DFT results

According to DFT-PBE, wolframite-type ScTaO4 has a shortest interatomic distance involving Ta of 1.904 Å.